Q: What does LDA give for SrCaOsH6 (F-43m) (remark: doubtful)?
A: The direction-averaged hole mass m<sub>h</sub> (harmonic mean) is 6.457 m_e.

Q: What does PET-OMAD-S+D3(BJ) (machine-learned potential) give for CS2 (P42/mnm) (at 0.5 GPa)?
A: The bulk modulus B<sub>0</sub> is 10 GPa.